Computed values

r2SCAN predicts that O3-NaRhO2 (R-3m) has an electron Frohlich coupling of 1.01, an electron polaron binding of 64 meV, an electron polaron mass of 1.1 m_e, a hole Frohlich coupling of 2.32, a hole polaron binding of 149 meV and a hole polaron mass of 6.6 m_e.
r2SCAN+U predicts that Co4BaSb2O12 (I4/m) (temperature: 600 K) has a median speed (heat carriers along the best direction) of 2.4 km/s and a median lifetime (heat carriers along the best direction) of 5.3 ps.
r2SCAN gives Al2SrTeO6 (C2/c) (temperature: 300 K) a lattice thermal conductivity (a) of 5.5 W/(m K), a lattice thermal conductivity (b) of 4.7 W/(m K) and a lattice thermal conductivity (c) of 6.0 W/(m K).
r2SCAN predicts that KH4F5 (I41/a) has a mean phonon frequency (K) of 126 cm-1, a mean phonon frequency (H) of 1579 cm-1 and a mean phonon frequency (F) of 222 cm-1.
r2SCAN gives TiFeRuSn (F-43m) (at 300 K) a cubic forces at classical thermal displacements percent of harmonic of 13, a four phonon percent of heat carrying phonons scattering of 4 and a tunnelling percent of conductivity of 1.
r2SCAN gives Ca2LiSiN3 (P21/c) (temperature: 300 K) a frequency below which heat is carried (50%) of 66 cm-1 and a frequency below which heat is carried (90%) of 243 cm-1.
r2SCAN+U gives Pt3NiO6 (Cmmm) (remark: has imaginary modes; without LO-TO splitting) a highest zone-center phonon of 751 cm-1.
r2SCAN+rVV10 predicts that VO12S3 (P-1) has a mean phonon frequency of 502 cm-1, a Debye temperature of the mean phonon frequency of 963 K, a widest phonon gap of 97 cm-1, a zero point energy of 93.4 meV/atom and an isochoric specific heat at 298 K of 0.760 J/(g K).